Calculated properties

Crystal, Symmetry, System, Theory, Remark, Result
chlorine occupying ruthenium sites at a Σ7 (321)/[-111] symmetrical tilt boundary in RuAl with the CsCl structure, -, 1.0 solute atoms per nm², LAK + Landauer transport, the same calculation in r2SCAN missed its lab check on pure metals' clean boundaries; may not be converged, excess specific resistance relative to the clean boundary 0.16 fΩ m²; specific resistance 1.34 fΩ m²; R̄ 64.6 %; specific Landauer conductance (per unit area) 0.4834 ×10¹⁵ S/m²
the gas-phase dissociative ionization e⁻ + TiCl(OEt) → TiCl⁺ + OEt + 2 e⁻, -, -, B2GP-PLYP-D3(BJ)//ωB97X-D3(BJ), not checked against measurements; a structure keeps a stray imaginary mode, 0 K thermochemical threshold energy 11.91 eV
isolated neutral Ar–Te atom pair, -, "lowest electronic state found, relative to the separate atoms", scalar-relativistic PBE0, not checked against measurements, V(r = 0.6 Å) 988.2 eV; V(r = 0.7 Å) 590.9 eV; V(r = 0.8 Å) 373.1 eV; V(r = 0.9 Å) 248.1 eV; V(r = 1 Å) 169.0 eV; V(r = 1.1 Å) 116.5 eV
gas-phase dissociative electron attachment e⁻ + PhCN → C7H4N (SMILES N#Cc1[c]cccc1) + H⁻, -, parent molecule: benzonitrile, r2SCAN-D4//ωB97X-D3(BJ), not checked against measurements, 0 K thermochemical threshold energy 3.95 eV
metathesis reaction HfF4 + Al(C2H5)3 → Hf(C2H5)F3 + Al(C2H5)2F in the gas phase, -, -, ωB97X-D3(BJ), -, "Hf–F interatomic distance for the bond that reacts in the first reactant 1.90 angstrom; Mayer bond order of the reacting Hf-F bond in the first reactant 0.98; Hirshfeld atomic charge on hafnium in reactant 1 1.07 e; Al–C bond length (reacting bond, second reactant) 1.96 angstrom; second-reactant Mayer bond order for the Al–C bond that undergoes reaction 1.03; Hirshfeld charge at the Al center of the second reactant 0.57 e"
β-Si3N4 (0001) with surface densities of 6.0 nm⁻² for OH and 6.0 nm⁻² for NH, -, "N atom (in C6H18HfN3; bonded to 2 C and Hf; one of 3 alike) of the adsorbed product of the step O-H* + Hf(NMe2)4 → O-Hf(NMe2)3* + HNMe2, coverage 0.67 per nm²", r2SCAN ΔSCF on r2SCAN+rVV10 geometries, "not checked against measurements; the surface is metastable, as it has a lower form; the product may have lower forms", N 1s CLS vs. the N site with one Hf and 2 C as bonded neighbours in gas-phase TDMAHf 0.33 eV; initial-state (IS) shift of the N 1s core-electron binding energy from that of N attached to 2 C and Hf in gaseous Hf[N(CH₃)₂]₄ 1.06 eV; final-state contribution to the N 1s binding energy shift relative to N bonded to 2 C and Hf in gas-phase Hf(NMe2)4 -0.73 eV
gas-phase reaction SiCl3(CH2CH2CH3) + SiH(NH2)3 → SiHCl2(CH2CH2CH3) + SiCl(NH2)3, -, second reactant: a molecular model of a hydride on nitride; surface modeled: silicon nitride, ωB97X-D3(BJ), -, "ΔS‡(298 K, 1 bar) relative to separated reactants on the singlet surface -191.4 J/(mol K); ZPE(TS) − ΣZPE(isolated reactants) for the singlet path 6.3 kJ mol⁻¹"
"free-standing Hf0.5Zr0.5O2 slab (parent phase: polar orthorhombic Pca21, orientation: (100), cation layers: 6)", -, "polar axis c, Hf and Zr in alternate planes, with 1 NH3 taken up on each face per 26 Å² cell", HSE06 on r2SCAN+rVV10 geometries, not checked against measurements, "surface energy per unit area (mean of both faces, relative to the crystal and free NH3 at 0 K) 0.84 J/m²; formation energy relative to monoclinic P21/c bulk and gas-phase NH3 at 0 K 290.1 meV per cation; E(parent bulk) − E(monoclinic P21/c bulk) 66.5 meV per cation; adsorption energy per NH3 relative to the bare film (negative if favorable) -0.964 eV"
MgAl2O4 spinel, Fd-3m, Ge on Al's site, DD-RSH-CAM, -, nearest-neighbor Ge-O distance (charge state +1) 1.88 angstrom; germanium displacement from the lattice site in the +1 charge state 0.00 angstrom; nearest-neighbor Ge-O distance (charge state -1) 2.19 angstrom; germanium displacement from the lattice site in the -1 charge state 0.01 angstrom
amorphous 1:1:2 indium-gallium-zinc oxide, -, "In atom (bonded to 6 O; 3.68 Å from the defect) at an O vacancy holding one H (charge +1; as H on metal; the missing O was bonded to 1 In, 1 Ga and 2 Zn; nearest metals In at 2.0 Å, Zn at 2.3 Å, Zn at 2.4 Å, Ga at 2.7 Å and Zn at 3.5 Å)", LAK on r2SCAN geometries, "such values missed their lab check, which had only other elements; a learned potential made the glass; includes a lasting rearrangement of the glass", ¹¹⁵In NMR quadrupolar coupling parameter C_Q 227 MHz
c-elemental silicon, -, "substitutional Cu, charge -2, spin 1/2, about Cs symmetry, nucleus: Si with 4 Si at 2.36 to 2.37 Å, 3.94 Å from the atom with the most spin, mean of 2 alike", PBEsol on HSE06 geometries, -, site spin magnetisation (Voronoi-cell integration) 0.026 electrons
1L-Ga2S3 (α-In2Se3 type), -, "at +4% biaxial strain, uniform polarization reversal at fixed lattice, at the transition state", r2SCAN+rVV10, not checked against measurements, minimum Ga–S distance for 4-fold coordinated Ga 2.19 angstrom; longest Ga-S distance for 4-coordinate Ga 2.38 angstrom; minimum Ga–S distance for 6-fold coordinated Ga 2.34 angstrom; longest Ga-S distance for 6-coordinate Ga 2.97 angstrom
reaction Pd(CO)3(g) + e⁻ → Pd(CO)2⁻(g) + CO⁺(g) + e⁻, -, -, r2SCAN-D4//ωB97X-D3(BJ), not checked against measurements, 0 K thermochemical threshold energy 13.96 eV
CF3 adsorbed on bare Ir(111), -, "coverage 0.98 per nm², intact", r2SCAN+rVV10, this method missed its lab check, E_ads (negative for stable adsorption) -2.45 eV
CH3CH(CH3)CHC(CH3)CH3/Ru(10-15), -, -, r2SCAN+rVV10//rev-vdW-DF2, the same calculation in rev-vdW-DF2 missed its lab check, adsorption energy (negative values indicate binding) -2.38 eV; formation energy relative to CH4(g) and H2(g) 3.36 eV
isolated neutral Mg–S atom pair, -, "lowest electronic state found, spin-unrestricted", scalar-relativistic r2SCAN, -, net number of unpaired electrons at 0.6 Å 0.00; net number of unpaired electrons at 0.7 Å 0.00; net number of unpaired electrons at 0.8 Å 0.00; net number of unpaired electrons at 0.9 Å 0.00; net number of unpaired electrons at 1 Å 0.00; net number of unpaired electrons at 1.1 Å 0.00
4H-carborundum, P6_3mc, "Si-site W, 4H polytype, charge +1, spin 1/2, on the quasi-cubic site of Si, about Cs symmetry, nucleus: Si with 4 C at 1.88 to 1.89 Å, 3.18 Å from the atom with the most spin", DD-PBE0 on HSE06 geometries, -, site spin magnetisation (Voronoi-cell integration) 0.024 electrons
hydroxylated anatase TiO2(001) (4.7 terminal OH nm⁻²) after exchange of 4.7 OH nm⁻² for F, -, 1.28 nm² cell, rev-vdW-DF2//r2SCAN+rVV10, -, "shift of the vacuum level from the unmodified surface, relative to the potential deep in the slab 0.93 eV"
amorphous 3:1:2 indium-gallium-zinc oxide, -, "O atom (bonded to 3 In and 1 Zn; 3.40 Å from the defect) at an O vacancy holding one H (charge +1; as H on metal; the missing O was bonded to 3 In; nearest metals In at 2.0 Å, In at 2.0 Å, In at 2.2 Å, Ga at 3.5 Å and Zn at 3.7 Å)", HSE06 on r2SCAN geometries, such values missed their lab check; a learned potential made the glass, oxygen-17 quadrupolar coupling C_Q 1.30 MHz
fcc Ir(111) / Al-terminated θ-CuAl2(110) junction, -, "listed from the bottom up, matched at 3:1 surface cells, strained by up to 2%, close-packed rows parallel", RPBE, the same calculation in r2SCAN missed its lab check; an idealized interface, work of adhesion between bottom Ir and top CuAl2 2.94 J/m²
amorphous HfO2 on amorphous In2O3, -, O atom (bonded to 1 H at 0.98 Å and 3 In at 2.11 to 2.34 Å; bonded to the added H; 2.3 Å into the amorphous In2O3 from the interface) at an O vacancy with added NH (charge +4; 1.3 Å into the amorphous In2O3 from the interface) in a stack, PBEsol ΔSCF on HSE06 geometries, atoms' shifts narrowly missed their lab check; one small model of the interface; includes a wider rearrangement of the stack; atoms move off their sites; the passivant doesn't stay bonded at the defect, "E_B(O 1s, with defect) − E_B(O 1s, same atom without defect) 2.01 eV; initial-state term of ΔE_B(O 1s) relative to the same atom in the defect-free model 1.28 eV; final-state component of the O 1s CLS vs. the same atom in the defect-free cell 0.73 eV"
cubic tantalum metal (Ta), Im-3m, "in tension along [110], other stresses relaxed", r2SCAN, past the first instability in r2SCAN, separation of the neighboring tantalum atoms pulled apart most under tensile loading to 40% strain 3.603 angstrom
amorphous SiO2 surface with 4.1 fluorine atoms per square nanometer, -, "etch step (*O)SiF3 + HF(g) + NH3(g) → *OH + NH3(g) + SiF4(g) (HF breaking the last Si-O back bond, with NH3 as the proton's relay; once the site has reacted with 1 HF), at the Si that starts bonded to F at 1.56, F at 1.57, F at 1.57 and O at 1.61 Å, whose 1.61 Å bond breaks, 1.45 nm² cell", HSE06-D3(BJ)//r2SCAN+rVV10 with a ωB97M-V cluster correction, "r2SCAN+rVV10 missed its lab check on barriers; a barrierless path may exist; a higher saddle may lie on the way; one patch of a glass that a learned potential made; one site of one small amorphous model; the saddle covers only a later part of the step; the saddle covers only part of the step; the surface is metastable, as it has a lower form", activation energy of the reverse reaction starting from the adsorbed products 0.16 eV
pyrite-type rhodium diselenide, Pa-3, r2SCAN structure, LAK, -, ρ₀λ product (constant mean free path approximation) 11.9 ×10⁻¹⁶ Ω m²
step in which adsorbed TaF5 and adsorbed SiCl3 react to give adsorbed TaF4 and adsorbed SiCl3F on Si-terminated TaSi2(10-12), -, -, harmonic transition-state theory on optB88-vdW//rev-vdW-DF2, the same calculation in rev-vdW-DF2 missed its lab check on barriers; further bonds break past the saddle, "log10 of the forward rate constant in site⁻¹ s⁻¹ at 200 °C and unit coverages 2.1; log10 of the forward rate constant in site⁻¹ s⁻¹ at 300 °C and unit coverages 3.8; log10 of the forward rate constant in site⁻¹ s⁻¹ at 400 °C and unit coverages 5.0; lg(k_rev/s⁻¹) at 300 °C, site-normalised, unit coverages 5.2"
cubic molybdenum (Mo), Im-3m, "substitutional Cu (Mo site) at the 1/2⟨111⟩ dislocation of edge character, Burgers vector 1/2⟨111⟩, line along ⟨112⟩, glide plane (110), one defect per 7.7 Å of line", PBEsol, the same calculation in r2SCAN missed its lab check in other metals, "defect–dislocation interaction energy, with attraction counted as positive 1.16 eV"
La on Al's site in a stack of amorphous Al2O3 between TiN(001) electrodes, -, "3.0 Å from the electrode's outer plane at interface 1, at a site bonded to 4 O, 8.6×10¹³ per cm²", HSE06, one site in one model; includes a wider rearrangement of the stack; a hybrid's energy for a metal is a doubtful reference; not checked against measurements, formation energy at the electrode's Fermi level (against double hcp La and fcc Al) -0.77 eV
amorphous InGaZnO4 of low density (5.53 g/cm³), -, nearest metal to an H on metal at an O vacancy holding one H (charge +1), r2SCAN ΔSCF, not checked against measurements; a learned potential made the glass; some sites include a lasting rearrangement of the glass, site-to-site variation (1σ) in the Ga 2p core-level shift across the 14 sites where the atom in question is Ga 0.37 eV; site-to-site variation (1σ) in the Zn 2p core-level shift across the 4 sites where the atom in question is Zn 0.18 eV
hydroxylated (0001) face of hexagonal wurtzite ZnO with OH in bridging positions at 5.6 groups per nm², -, "reaction HfCl4 → HfCl3* + Cl*, 1.08 nm² cell", rev-vdW-DF2//r2SCAN+rVV10, r2SCAN+rVV10 missed its lab check on barriers; includes a rearrangement of the surface; the polar slab has an unscreened field, activation energy from the adsorbed state 0.48 eV
gaseous Ni(O2CH), -, name: (formato)nickel, ωB97X-D3(BJ), -, net atomic charge of nickel in the Hirshfeld scheme 0.34 e; Hirshfeld charge on the formato ligand -0.34 e; Hirshfeld spin density on Ni 0.94; Hirshfeld spin population on the formato ligand 0.06
monoclinic zirconium oxide, -, "H–vacancy defect pair (H_i–Va_O), charge -1, at a 4-fold site of O, C1 symmetry, local vibrational mode: the 2nd highest of 2", r2SCAN, the structure may be metastable in r2SCAN, harmonic isotopic shift on replacing ¹⁶O with ¹⁸O at a site 2.32 Å from the defect's H -1.9 cm^-1
Si-terminated (111) surface of fluorite CoSi2 after random deposition of 8.2 C atoms/nm² and annealing, -, "mean of 2 samples, cut with its top layer 0.77 Å above the next (Co) layer, 147 Å² surface cell", r2SCAN + Boltzmann transport, this method missed its lab check on pure metals, "drift-momentum loss fraction 1 − p on electron scattering (specular = 0) 0.798; excess resistivity × film thickness per surface, thick-film limit 15.07 μΩ cm nm"